First-principles data

CsTa9Te16 in P-3m1, No. 164
functional: r2SCAN+rVV10
volume: 30 Å³/atom

Ir3PtP2 in I41md, No. 109
functional: r2SCAN
net magnetic moment: 0.0 μB/atom

MnGaO3 in P-1, No. 2, (100) surface plane, slab: large
functional: the study of adsorption in HSE06 (starting from r2SCAN's structures)
adsorption energy of OH by HSE06: 1.52 eV

Tb4Zr2N5 in P3m1, No. 156, single oxygen impurity atom
functional: r2SCAN
heat of solution of O on N's site: -6.21 eV
heat of solution of O on N's site at saturation: 0.71 eV
change of volume by one atom of O on N's site: -2.5 Å³

GaAl3O6 in Cm, interstitial Cl
functional: the study of a defect (r2SCAN, against HSE06's band edges)
defect's formation energy in mid-gap, under the growth that favours it: 6.98 eV
mid-gap cost of interstitial Cl from its element: 5.78 eV

LiTi3O4 in Amm2, No. 38
functional: r2SCAN
formation energy: -2.8 eV/atom

Na5Ca7Co4N12 in Pm, No. 6
functional: r2SCAN
volume: 15 Å³/atom

TiSnO4 in Cmmm, No. 65
functional: HSE06
net magnetic moment: 0.0 μB/atom

YAl2BO6 in P21/c, No. 14
functional: r2SCAN
shear modulus: 104 GPa
Young's modulus: 263 GPa

MgAl2O4 in R-3m
functional: r2SCAN
formation energy: -3.1 eV/atom
experimental value: MgAl2O4 (Fd-3m): formation enthalpy -2299.9 kJ/mol, or -3.4053 eV/atom (298 K)

FeIn2 in P4/mmm, No. 123
functional: r2SCAN
net magnetic moment: 0.0 μB/atom

GdMoN3 in C2/c, No. 15
functional: r2SCAN
net magnetic moment: 0.0 μB/atom

NbPt3 in Pmmn
functional: r2SCAN+rVV10
bulk modulus: 282 GPa

Ti4Co7Si4 in P42/nmc, No. 137
functional: r2SCAN
formation energy: -0.7 eV/atom

GeSi2 in Imma
functional: r2SCAN
formation energy: 0.0 eV/atom

Cs14O3Te2 in R-3m, No. 166
functional: r2SCAN+rVV10
volume: 59 Å³/atom

tetragonal tantalum metal in P42/mnm, No. 136, (211) surface plane
functional: r2SCAN
surface energy: 2.9 J/m2
experimental value: Ta (phase not stated): mean surface energy 2.5 J/m² (at melting point)

LiBeGa3As4 in I222, No. 23
functional: r2SCAN
density: 4.90 g/cm³
energy above competing phases: 46 meV/atom
cohesive energy: 3.27 eV/atom

actinium trifluoride in P63/mmc, No. 194
functional: r2SCAN
bulk modulus: 110 GPa

CuIr24O52 in C2/m, No. 12
functional: r2SCAN
density: 10.58 g/cm³
energy above competing phases: 40 meV/atom
cohesive energy: 5.06 eV/atom
states at Fermi level: 0.38 per eV per atom

Ni6CdSnN2 in Fm-3m, No. 225
functional: r2SCAN
density: 9.00 g/cm³
energy above competing phases: 15 meV/atom
cohesive energy: 4.27 eV/atom
states at Fermi level: 0.33 per eV per atom

LaNi9Ge4 in I4/mcm, No. 140
functional: r2SCAN
formation energy: -0.4 eV/atom

NaInGeO4 in Pnma, No. 62, (101) surface plane
functional: r2SCAN
surface energy: 1.0 J/m2

LaBiAl2O6 in Cmc21, No. 36
functional: r2SCAN, without spin-orbit coupling, over all directions
mean electron effective mass: 1.18 m_e